Calculations on sulfur substituting for oxygen complexed with the oxygen vacancy (SO–VO) in α-quartz SiO₂ (P3₂21, No. 154) with PBE0 (remark: S_O–v_O(-2) has rearranged away from the named sites; the host may rearrange around S_O–v_O(-2)) yield a trap level Et − Ev (-/2-) of 8.11 eV. With r²SCAN with HSE06 band edges, we obtain for a potassium interstitial (Kᵢ) in KGeH₃ (P2₁/m, No. 11) a trap level Et − Ev (+/0) of 2.93 eV and a donor ionization energy (+/0) of 0.18 eV.